DFT results

formula & symmetry & system & theory & remark & result \\
\hline
amorphous InGaZnO4 with 6.9 OH per nm² & - & band of the scissor of CH2 bonded to C and N (mixed with the antisymmetric deformation of CH3 bonded to C; 2 modes per cell) at the reacting site before the step O-SiH2(NEt2)* + H2O → O-SiH2(OH)* + HNEt2 (earlier: SiH2(NEt2)2 binds at O-H and loses NEt2 as HNEt2), 1.2 nm² cell & rev-vdW-DF2 & not checked against measurements; one small patch, and a learned potential made the glass & I$_{IR}$ per cell (E ⊥ surface) 6.8 km/mol \\
4H-silicon carbide & P6$_{3}$mc, No. 186 & B atom occupying a Si lattice site next to a Mg atom occupying a Si lattice site (B$_{\mathrm{Si}}$–Mg$_{\mathrm{Si}}$), in its lowest form at each charge & r2SCAN & the spin is unsure; not checked against measurements & lowest eigenvalue of the elastic dipole tensor in charge state -1, with the Fermi level at the VBM (positive for lattice expansion) -3.6 eV; middle of the three eigenvalues of the elastic dipole P, charge state q = -1, Fermi level pinned at the VBM, P > 0 for expansion 0.3 eV; largest principal value of the elastic dipole tensor in charge state -1 with the Fermi level at the VBM (positive for lattice expansion) 7.1 eV \\
SnO$_{2}$ (amorphous) & - & one triplet O2 molecule, at one cell's bottleneck, in a ring of 5 Sn and 5 O atoms, centred 1.64 Å from the nearest atom of the undisturbed glass, closest contact O to O 2.04 Å & r²SCAN on r²SCAN+rVV10 geometries & not checked against measurements; a learned potential made the glass; the search can miss sites where the gas takes an electron or reacts; the gas is partly an ion, which semilocal DFT favours; some of the gas's spin passes to the glass; a lower path may be missing & E$_{a}$ for permeation (highest transition state on the easiest route through the glass vs. the free gas) 4.05 eV; bottleneck energy of the easiest diffusion path through the glass, relative to the most stable site 2.71 eV \\
a-In–Ga–Zn–O with cation ratio In:Ga:Zn = 1:3:6 & - & O atom (bonded to 1 Ga and 2 Zn; 3.28 Å from the defect) at interstitial H (charge -1; as H on metal; nearest metals Zn at 1.7 Å, Ga at 1.9 Å, Zn at 2.1 Å, Ga at 2.4 Å and Zn at 2.9 Å) & HSE06 on r²SCAN geometries & such values missed their lab check; a learned potential made the glass; usually not the lowest form at this charge & ¹⁷O quadrupole coupling C_Q (eQV_zz/h) 4.13 MHz \\